formula  symmetry  system  functional  remark  result
an isolated pair of neutral H and La atoms  -  lowest electronic state found, head-on collision, by centre-of-mass energy  scalar-relativistic CCSD(T)  not checked against measurements  distance of closest approach (at 1000 eV) 0.2166 Å
amorphous SiO2 with an orthorhombic Hf0.5Zr0.5O2(100) overlayer  -  O atom (bonded to 2 Zr at 2.03 to 2.09 Å and 1 Hf at 2.23 Å; 2.2 Å from the defect's centre; 2.8 Å into the orthorhombic Hf0.5Zr0.5O2 from the interface) at an O vacancy (charge +2; 1.8 Å into the orthorhombic Hf0.5Zr0.5O2 from the interface) in a stack  PBEsol ΔSCF on HSE06 geometries  atoms' shifts narrowly missed their lab check; one small model of the interface; the alloy is an ordered stand-in  core-level O 1s binding-energy shift (relative to the mean line inside the orthorhombic Hf0.5Zr0.5O2 without the defect) 0.26 eV; initial-state part of the O 1s shift (relative to the mean line inside the orthorhombic Hf0.5Zr0.5O2 without the defect) 0.31 eV; final-state (screening) part of the O 1s shift (relative to the mean line inside the orthorhombic Hf0.5Zr0.5O2 without the defect) -0.05 eV
Ti(NH3)F3* → Ti(NH3)F2* + F* on N/Ti-terminated TiN(100)  -  -  optB88-vdW//rev-vdW-DF2  the same calculation in rev-vdW-DF2 missed its lab check  activation barrier from the adsorbed reactant 1.10 eV
Cl on Sb's site in free-standing monolayer antimonene (buckled honeycomb)  -  -  dielectric-dependent range-separated hybrid r2SCAN  the same atoms are lower as another defect; such values missed their lab check  transition level above valence band (0/-1) 1.87 eV; transition level below conduction band (0/-1) 0.66 eV; transition level relative to the vacuum level (0/-1) -3.76 eV
In-Zn-O in the amorphous phase (In:Zn at. ratio 1:3)  -  Zn atom (bonded to 4 O; 3.57 Å from the defect) at an O vacancy (charge +2; the missing O was bonded to 4 Zn; nearest metals Zn at 2.4 Å, Zn at 2.5 Å, Zn at 2.6 Å, Zn at 2.6 Å and Zn at 3.3 Å)  HSE06 on r2SCAN geometries  such values missed their lab check; a learned potential made the glass; includes a lasting rearrangement of the glass; the sign means little, as η is near 1  quadrupole coupling C_Q of ⁶⁷Zn 21.0 MHz
reaction 2 Al(CH3CH(CH2)CH3)3(g) + Ni(Me-amd)2(g) → Ni(s) + 2 Al(CH3CH(CH2)CH3)2(Me-amd)(g) + 2 CH3C(CH2)CH3(g) + H2(g)  -  Me-amd: N,N'-dimethylacetamidinate  ωB97M-V with measured sublimation enthalpies  this method missed its lab check  reaction enthalpy at 298 K -3.03 eV
ScAl7N8  Cm, #8  phosphorus-on-nitrogen substitution, ordered compound, not a random alloy, Wyckoff site 2a, 4 × Al at d_avg = 1.94 Å, Δμi = 0 for every element i (relative to the pure element)  HSE  an unsure finite-size correction; not checked against measurements  formation energy with Fermi level at valence band top (charge +6) -1.70 eV
gaseous [Sn(OMe)2]2  -  -  PBE0-D3(BJ)  -  shortest Sn-O distance (centre to ligand) 1.990 Å; longest Sn-O distance (centre to ligand) 2.179 Å; intrinsic atomic orbital charge on the central Sn 0.95 e; Bader charge on the central Sn 1.38 e; distance between the two central atoms 3.500 Å
InP  F-43m  As on P's site at the intrinsic stacking fault on (111), charge 0  r2SCAN (VASP)  -  Bader charge of As (on the site nearest the fault plane) -0.8 e; shortest As-In distance (on the site nearest the fault plane) 2.631 Å; displacement of As off its site (on the site nearest the fault plane) 0.01 Å; Bader charge of As (far from the fault) -0.7 e; shortest As-In distance (far from the fault) 2.630 Å; displacement of As off its site (far from the fault) 0.01 Å
a-InGaZnO4  -  O atom (bonded to 2 In and 1 Ga; 3.86 Å from the defect) at interstitial H (charge +1; as a hydroxyl; nearest metals In at 2.3 Å, Ga at 2.4 Å, In at 2.5 Å, Ga at 2.6 Å and Ga at 2.9 Å)  LAK on r2SCAN geometries  such values missed their lab check; a learned potential made the glass  quadrupole coupling C_Q of ¹⁷O 4.63 MHz
Ru(0001), with a quarter layer of O in hcp hollows (2×2)  -  C atom (bonded to 2 C, and to 2 Ru of the surface; one of 2 alike) of intact adsorbed 3-hexyne, coverage 0.99 per nm²  r2SCAN ΔSCF on r2SCAN+rVV10 geometries  its lab check passed, but had no case like this  core-level C 1s binding energy (from the Fermi level, calibrated to one measured line) 283.54 eV
the gas-phase dissociative ionization e⁻ + SiCl4(PMe3) → SiCl4 + PMe3⁺ + 2 e⁻  -  -  B2GP-PLYP-D3(BJ)//ωB97X-D3(BJ)  not checked against measurements  thermochemical threshold energy at 0 K 7.91 eV
α-cristobalite SiO2(101) with 4.9 single silanols per nm²  -  band of the O-C stretch of CH3 bonded to O (mixed with the skeletal bend at Hf bonded to five O; the 3rd highest in wavenumber of 3 such; one mode per cell) at the reacting site after the step O-H* + Hf(OMe)4 → O-Hf(OMe)3* + MeOH, 1.6 nm² cell  rev-vdW-DF2  the product may have lower forms  mean length of the stretching bonds 1.431 Å
gas-phase reaction IrBr2 → IrBr + Br  -  -  CCSD(T)//PBE0-D3(BJ)  not checked against measurements; spin-orbit coupling is treated only roughly  bond dissociation enthalpy at 298 K 336.6 kJ/mol
w-ZnO:Mg with Mg at 33.3% of cation sites  -  (0001) film, -2% biaxial strain, one Zn32Mg16O48 SQS  GGA-PBEsol  not checked against measurements  electromechanical coupling kt² 6.4 %
Al(CH3)F2 adsorbate on Mo(321)  -  -  RPBE//rev-vdW-DF2  the same calculation in rev-vdW-DF2 missed its lab check on binding energies  harmonic free energy of adsorption at 10 Pa (200 °C) -0.25 eV; harmonic free energy of adsorption at 10 Pa (300 °C) 0.01 eV; harmonic free energy of adsorption at 10 Pa (400 °C) 0.28 eV
diamond cubic Si  Fd-3m  Ge on Si's site next to interstitial N, charge 0, spin 1/2, about Cs symmetry, nucleus: Si with 1 N at 1.77 Å and 4 Si at 2.33 to 2.66 Å, 2.66 Å from the atom with the most spin  HSE  -  net spin on the atom (in its Voronoi cell) 0.026 electrons; net s spin on the atom (in its PAW sphere) 0.002 electrons; net p spin on the atom (in its PAW sphere) -0.003 electrons; net d spin on the atom (in its PAW sphere) 0.007 electrons
a-InGaZnO (In:Ga:Zn = 1:1:2)  -  In atom (bonded to 6 O; 3.66 Å from the defect) at an O vacancy holding two H (charge 0; as two H on metals; the missing O was bonded to 1 In, 1 Ga and 2 Zn; nearest metals In at 1.9 Å, Zn at 2.4 Å, Zn at 2.4 Å, Ga at 2.7 Å and Zn at 3.4 Å)  r²SCAN  not checked against measurements; a learned potential made the glass; includes a lasting rearrangement of the glass; with the core hole its sign may differ  initial-state In 1s binding-energy shift (relative to its element's mean in the defect-free film) -0.17 eV; initial-state In 1s binding-energy shift (relative to the same atom without the defect) 0.07 eV
gaseous BuPO3H2  -  name: butylphosphonic acid  binary-encounter-Bethe (BEB) theory on Hartree-Fock orbitals with an ωB97M-V threshold  not checked against measurements  total electron-impact ionization cross section at 12 eV 0.114 Å²; total electron-impact ionization cross section at 15 eV 1.02 Å²; total electron-impact ionization cross section at 20 eV 4.25 Å²; total electron-impact ionization cross section at 30 eV 9.93 Å²; total electron-impact ionization cross section at 50 eV 15.3 Å²; total electron-impact ionization cross section at 70 eV 16.9 Å²
slab model of the tetragonal HfO2 (001) surface (P42/nmc, free-standing, 6 cation layers)  -  planes indexed using lattice constants 3.6, 3.6, 5.2 Å, after adsorption of 3 H2O on each face of the 25 Å² cell  one-shot HSE06 on r2SCAN+rVV10 orbitals and geometries  the same calculation in r2SCAN+rVV10 missed its lab check; the film left that phase as it relaxed, and what it became depends on the search  energy change from the bare film (per H2O taken up, negative if favorable) -1.056 eV
solid Ru(C9H12)(C10H8) (C9H12 has SMILES C1=CC2CC=CC(C1)C2, C10H8 has SMILES c1ccc2ccccc2c1)  -  molecular solid crystallizing in P-1, primitive cell containing 2 formula units  rev-vdW-DF2  -  mean Ru-C bond length 2.229 Å; shortest intermolecular H-H contact 2.01 Å; shortest intermolecular C-H contact 2.62 Å; shortest intermolecular C-C contact 3.42 Å
W (110), bare  -  reaction HfI4 → HfI3* + I* at a full inhibitor layer of butanal (bound by butanal → C4H7O* + ½ H2; 4.0 per nm²), A = 1.48 nm² per cell  rev-vdW-DF2//r2SCAN+rVV10  not checked against measurements; the inhibitors move aside, over an unknown barrier  reaction energy (from the separated reactants to the adsorbed products) 0.49 eV
B4C (tetraboron carbide)  Cm, #8  interstitial silicon atom, each chemical potential set to the energy per atom of the pure element  HSE  a lower state may be missing; not checked against measurements  formation energy with Fermi level at valence band top (charge +4) 2.85 eV; formation energy with Fermi level at valence band top (charge +2) 4.30 eV; formation energy with Fermi level at valence band top (charge -1) 8.18 eV
In-Ga-O in the amorphous phase (In:Ga at. ratio 1:2)  -  Ga atom (bonded to 4 O; to 5 O without the defect; 1.75 Å from the defect) at an O vacancy (charge 0; the missing O was bonded to 2 In and 2 Ga; nearest metals Ga at 1.8 Å, In at 1.8 Å, Ga at 2.2 Å, In at 2.8 Å and Ga at 3.5 Å)  r²SCAN  not checked against measurements; a learned potential made the glass; includes a lasting rearrangement of the glass; with the core hole its sign may differ  initial-state Ga 1s binding-energy shift (relative to its element's mean in the defect-free film) 0.16 eV; initial-state Ga 1s binding-energy shift (relative to the same atom without the defect) 0.03 eV
Hf adatom on a free-standing graphene monolayer with one missing C atom  -  initial adsorption site, periodic layer of 71 atoms per supercell  r2SCAN+rVV10  -  work function (on the atom's side) 3.37 eV
the gas-phase oxidative addition Ir(EtCp) + HI → IrH(EtCp)I  -  -  ωB97X-D3(BJ)  -  Hirshfeld charge on the Ir in the product 0.09 e
gas-phase reaction Si3H8 → SiH3SiH + SiH4  -  -  a collision-limit estimate on CCSD(T)//PBE0-D3(BJ) with Lindemann falloff  not checked against measurements  log10 of an upper bound on the rate constant in s⁻¹ (300 °C, in 100 Pa of N2) -2.8
interstitial O in a stack of orthorhombic Hf0.5Zr0.5O2 between W(001) electrodes with 6.0 more O per nm²  -  1.9 Å from the electrode's outer plane at interface 1, 7.5×10¹³ per cm²  GGA-PBEsol  one site in one model; the defect moves or rebonds away from this site; not checked against measurements  formation energy at the electrode's Fermi level (against O2 molecules) -4.15 eV
wurtzite AlN  P63mc  Be on Al's site next to a vacancy of Al, net spin 0 μB at charge 0 and 1 μB at charge -1  DD-r2SCAN  the spin is unsure; may be a broken-symmetry spin state  mass-weighted displacement ΔQ between the charge states (0/-1) 1.28 amu^½ Å; largest displacement of an atom between the charge states (0/-1) 0.15 Å
single Nb-for-Si substitution in the terminating Si plane of CoSi2(111)  -  Nb does not stay on-site when relaxed  r2SCAN+rVV10 on rescaled rev-vdW-DF2 geometries  the same calculation in rev-vdW-DF2 missed its lab check on pure metals; the thin clean slab is slightly more stable with its upper planes slid  substitution energy (Nb taken from solid Nb, Si returned to solid Si) 0.93 eV; segregation energy (from the like site 6.1 Å deep, negative if this site is favored) 0.31 eV
crystalline AlF3  R-3c  etch reaction AlF3(s) + 3 H(Me2amd)(g) → Al(Me2amd)3(g) + 3 HF(g) (Me2amd = N,N'-dimethylacetamidinate)  r2SCAN+rVV10  -  overall reaction energy per atom removed 4.37 eV
SiGe (space group F-43m) doped with 7.3×10²⁰ cm⁻³ Bi occupying 3.12% of the Si sublattice  -  ordered alloy, neutral dopants in a periodic supercell, undoped r2SCAN lattice parameters, without SOC  TASK on r2SCAN geometries  not checked against measurements  shift of the valence band edge on doping (aligned at the host's cores) -0.023 eV; spectral weight kept by the valence band edge 98 %; share of the valence band edge on Bi 2.9 %; shift of the conduction band edge on doping (aligned at the host's cores) -0.109 eV; spectral weight kept by the conduction band edge 77 %; share of the conduction band edge on Bi 6.4 %